DFT results

MACE-MPA-0 (machine-learned potential) run on LaScOS2 (P4/nmm, No. 129) finished: K0 = 80 GPa